Computed values

Ag2Te2Se in P-1, neutral vacant tellurium site (3-fold site), 30-atom cell, from the pure elements by optB88-vdW (remark: doubtful: it includes the strain energy of another functional's geometry) => ΔEf 0.44 eV
SnAuSb2 in I-42d, substitutional indium impurity at the tin site, 1 in 8 by r2SCAN+SOC (remark: doubtful: it includes the strain energy of another functional's geometry) => substitution energy -0.06 eV
MgCa2BaSi2O8 in P-3, substitutional antimony impurity at the silicon site, 1 in 6 by r2SCAN+rVV10 => net magnetic moment of the simulation cell (spin only) 1 Bohr magnetons, largest atomic spin magnetic moment 0.253 Bohr magnetons
TiHf2S6, neutral vacant titanium site in a sheet, 36-atom cell, from the pure elements by SevenNet-l3i5 (machine-learned potential) => ΔEf 7.74 eV
LaAc3 in Pm-3m by PBEsol => transverse acoustic velocity vT in polycrystalline form 1.480 km s⁻¹, Debye temperature from elastic constants 142.5 K
LiPb2Cl5 in P1 by HSE06 => calculated band gap Eg 4.12 eV
In2SrBa2AsP3 in Cm by MACE-MPA-0+D3(BJ) (machine-learned potential) => formation energy per atom -0.81 eV atom⁻¹
ReVW2S8 in Imm2 by r2SCAN+rVV10 (remark: doubtful: it includes the strain energy of another functional's geometry) => formation energy per atom -0.99 eV atom⁻¹
In4N3As in Cm by HSE06 => near-Fermi-level density of states (DOS, window half-width ≈ 0.4 eV) 0.061 states/eV per atom
HgTeSe2 in C2/m, atomically thin sheet, 5 layers by TPSS => E_vac − E_CBM 4.39 eV
Ga7Ni3 in Im-3m, neutral vacant gallium site (7-fold site), 40-atom cell, Ga-rich by r2SCAN+rVV10 => ΔEf 2.00 eV
Pt2Bi3Te in P-3, Pd substituting for Pt (next to 6 Bi), 1 in 12 by HSE06 => substitution energy 0.19 eV